First-principles data

InSn [P4/mmm] by TPSS → density of states within about 0.2 eV of the Fermi energy 0.511 states/eV per atom, mean magnitude of the group velocity on the Fermi surface 11.44 10⁵ m/s
BaBiO2I [I4mm], shear strain of +2.25% between the [100] and [001] directions by r²SCAN → average nearest-neighbor distance 2.600 angstrom, minimum first-shell distance around Bi 2.252 angstrom, longest center-to-vertex distance in the Bi coordination polyhedron 2.281 angstrom
L12 PtCo3 by LDA → net spin moment 1.31 μB/atom
LaGeN2F [Cmcm] by HSE06 → CBM effective mass 0.62 m₀